Compound & Space group & Functional & Result \\
\hline
BiZr2 & C2/m, No. 12 & r²SCAN & nearest neighbours (Zr–Bi) 3.03 Å \\
C22H30NiS4 & P-1, No. 2 & r²SCAN+rVV10 shifted to the HSE06 gap & refractive index at 589 nm (at 44° from a) 1.75; refractive index at 589 nm (at 17° from b) 1.81; refractive index at 589 nm (at 41° from c) 1.92 \\
Bi2CaCdSr & Cmc21, No. 36 & r²SCAN+rVV10 & calculated band gap 0.34 eV \\
columbite MnNb2O6 & - & r²SCAN+U & bulk over shear modulus 2.28; longitudinal sound speed 6.65 km/s; transverse sound speed 3.50 km/s; mean sound speed 3.91 km/s; Debye temperature 512 K; minimum lattice thermal conductivity 1.5 W/(m K) \\